DFT results

LaY(PO₄)₂ [P3̄m1, No. 164]; r²SCAN shifted to the HSE06 gap; n⊥c (λ = 589 nm): 1.68; RI at 589 nm (along c): 1.73
SrCrF5 [P212121]; r²SCAN+U shifted to the HSE06 gap; a-axis refractive index at 589 nm: 1.53; nb(589 nm): 1.53; RI at 589 nm (along c): 1.54